DFT results

| compound | space group | case | method | result |
|---|---|---|---|---|
| Pd$_{6}$Ag$_{2}$P | Fm$\bar{3}$m | - | r2SCAN with the coupling to phonons | Sommerfeld coefficient γ (r2SCAN, SOC-corrected where applicable) 9.32 mJ/(mol K²) |
| Ba3Lu4O9 | R3 | (02-27) surface | r2SCAN meta-GGA | E$_{surf}$ 1.08 J/m^2 |